Simulation summary

crystal, system, method, theoretical band gap [eV]
Pt2Cu, "(0001)-oriented film, t ≈ 13 Å, outermost Pt atoms replaced with Au", LDA, 0.00